GGA-PBEsol predicts that Ca$_{5}$Cl$_{2}$Br$_{8}$ (P4/n, No. 85) has an electron effective mass m* of 0.97 m₀.
GGA-PBE predicts that AuYNa$_{2}$Cl$_{6}$ (Fm-3m, No. 225) (at 6 GPa) has an electron effective mass m* of 0.44 m₀.
GGA-PBEsol predicts that NbScO$_{4}$ (I-4m2, No. 119) (remark: doubtful) has an electron effective mass m* of 0.46 m₀.
r²SCAN gives ZrSiO4 (I41/amd) (remark: doubtful) an electron effective mass m* of 3.38 m₀.
r²SCAN predicts that GeSi$_{3}$O$_{8}$ (C2, No. 5) has an electron effective mass m* of 0.58 m₀.
GFN1-xTB (tight binding) gives Mo$_{4}$S$_{5}$Se$_{3}$ (P3m1, No. 156) (remark: doubtful: it relaxed to a cell whose proportions differ from the given one's by over 8%) an electron effective mass m* of 0.81 m₀.
GLLB-SC predicts that Al3SbAs2 (P3m1) (-4.5% biaxial strain in the (0001) plane, other dimensions held) has an electron effective mass m* of 0.32 m₀.
GGA-PBEsol predicts that GaIn$_{3}$O$_{6}$ (R32, No. 155) (biaxial ε$_{∥}$ = +1.5%, (10-10) plane) has an electron effective mass m* of 0.15 m₀.
GGA-PBE predicts that Ga$_{3}$BAs$_{4}$ (P-43m, No. 215) (remark: doubtful) has an electron effective mass m* of 0.23 m₀.
GGA-PBEsol gives Ga$_{2}$In$_{2}$SSe$_{3}$ (P3m1, No. 156) (biaxial ε$_{∥}$ = -1%, (0001) plane) an electron effective mass m* of 0.13 m₀.
PBE+rVV10L gives MoSSe (P-6m2) (+6.75% shear strain between [11-20] and [1-100]) an electron effective mass m* of 0.64 m₀.
DFT-LDA gives ZnMg$_{2}$O$_{3}$ (P-3m1, No. 164) (biaxial ε$_{∥}$ = -1.2%, (0001) plane) an electron effective mass m* of 0.34 m₀.
GGA-PBE gives Cs2AgAlBr6 (Fm-3m) an electron effective mass m* of 0.21 m₀.
DFT-LDA gives h-BN an electron effective mass m* of 0.51 m₀.
DFT-LDA gives BaCaO₆Sn₂ (Fm3̄m) an electron effective mass m* of 0.21 m₀.
DFT-LDA predicts that LiSbO$_{2}$ (R-3m, No. 166) (remark: doubtful) has an electron effective mass m* of 0.42 m₀.
r²SCAN gives In2GaAlSb4 (Pmm2) an electron effective mass m* of 0.03 m₀.
GGA-PBEsol gives Mg$_{5}$S$_{3}$Se$_{2}$ (I-4m2, No. 119) an electron effective mass m* of 0.22 m₀.
GGA-PBE gives marcasite-type RuAs2 (Pnnm) (+1% biaxial strain in the (001) plane) an electron effective mass m* of 0.77 m₀.
rev-vdW-DF2 gives Sn3GeS4 (Cm) (remark: doubtful: the gap is so narrow that the bands may be inverted) an electron effective mass m* of 0.29 m₀.
GGA-PBE predicts that Al$_{3}$Ga$_{3}$P$_{2}$As$_{4}$ (P3m1, No. 156) (+3.38% [1-100]/[0001] shear strain) (remark: doubtful) has an electron effective mass m* of 0.11 m₀.
GGA-PBEsol predicts that Mg$_{3}$Cd$_{3}$SSe$_{5}$ (P3m1, No. 156) has an electron effective mass m* of 0.13 m₀.
GGA-PBEsol gives Mo$_{3}$WS$_{3}$Te$_{5}$ (Pm, No. 6) (biaxial ε$_{∥}$ = -0.8%, (001) plane) (remark: doubtful) an electron effective mass m* of 0.59 m₀.
DFT-LDA predicts that CdMgS$_{2}$ (R-3m, No. 166) (under biaxial strain of +1.5% in the (0001) plane, other dimensions fixed) has an electron effective mass m* of 0.26 m₀.